Simulation summary

HSE06 gives LiHgTa$_2$O$_6$ in R-3 a calculated E$_g$ (direct) of 4.25 eV.
r2SCAN+rVV10 predicts that HgZnPo$_2$ in I-42d has a formation enthalpy of -0.14 eV/atom.
r2SCAN predicts that NaScCr$_2$O$_8$ in I-4m2 has a crystallographic density D$_x$ of 3.44 g/cm^3, a decomposition energy (negative if stable) of -30 meV per atom and an E$_{coh}$ of 5.20 eV/atom.
r2SCAN gives Ca$_4$NiAu in Pmc2$_1$ a formation enthalpy of -0.32 eV/atom.